Simulation summary

| crystal | symmetry | case | theory | remark | surface energy per unit area [J/m^2] |
|---|---|---|---|---|---|
| tetragonal ScZrS (1 0 0) surface | P4/nmm, No. 129 | 5.4 Å film | r2SCAN+SOC | doubtful: it includes the strain energy of another functional's geometry | 1.4 |
| tetragonal Nb4VGa3 (1 0 1) surface | I4/mcm, No. 140 | 4.4 Å film | DFT (r2SCAN) | - | 2.1 |
| tetragonal Ti3TaRu4 (1 1 0) surface | P4/mmm, No. 123 | 10.9 Å film | DFT-PBEsol | - | 2.7 |
| orthorhombic Sc7Ge2Te2 (0 1 0) surface | Imm2, No. 44 | 6.9 Å film | r2SCAN+rVV10 | - | 1.7 |